We ran HSE06@PBE on the (001) surface of BiSeCl (space group Pnma) (15.0 Å film) and found that its calculated VBM–CBM gap is 2.37 eV.
When the (100) surface of MgSiO3 (space group C2/m) (15.6 Å film) is calculated with HSE06@PBE, the calculated VBM–CBM gap is 4.94 eV. Experiment gives bulk MgSiO3 (enstatite, Pbca) a band gap of 8.8 eV (300 K, normal-incidence specular reflectance).
When a sheet of WAsBr (space group P63mc) (3 layers) is calculated with rev-vdW-DF2, the calculated VBM–CBM gap is 0.00 eV.
When a 2D sheet of S3 Se1 W2 (space group Pm) (1 layer thick) is calculated with HSE06@PBE, the calculated VBM–CBM gap is 2.41 eV.